revPBE+D3(BJ) gives Li2HCl (#166) (remark: doubtful: it includes the strain energy of another functional's geometry) an enthalpy of formation of -1.15 eV per atom. DFT (PBEsol) predicts that a neutral S vacancy (V_S) in TaSnS2 (#194) (32-atom host supercell, chemical potentials taken from the elemental phases) has a formation energy of 3.66 eV. DFT (r2SCAN) gives wurtzite CdO (P63mc) an a of 3.666 angstrom, a unit-cell parameter c of 5.660 angstrom, a crystallographic density D_x of 6.474 g/cm3, a mean distance to the closest neighbouring atom of 2.200 angstrom and a shortest interatomic contact of 2.200 angstrom. In experiments on CdO (cubic, Fm-3m), the density is 8150 kg/m³ (298 K). PW91 gives a N substitutional on O (N_O) (site 2 of 3) in lanthanum strontium aluminate (#107) (substituted fraction x = 1/20) a net μ_spin per cell of 1 μB and a largest local spin magnetic moment μ_spin of 0.489 μB. PET-MAD-S 1.6 (machine-learned potential) gives the (11-20) facet of CdHg2Se3 (#156) (d_slab = 6.5 Å) a surface energy γ of 0.30 J m⁻². DFT (PBE) predicts that the (110) facet of rock-salt scandium(III) nitride (d_slab = 9.6 Å) has an EA of 2.91 eV. rVV10 gives a nanosheet of gamma-gallium monoselenide (#160) (3L) an IP of 5.43 eV. Experiment gives GaSe (phase not stated) an ionisation energy of 5.4 eV. MACE-MPA-0 (machine-learned potential) gives C substituting for N in WC-type NbN (P-6m2) (1 in 18) a substitution energy E_sub of 2.15 eV.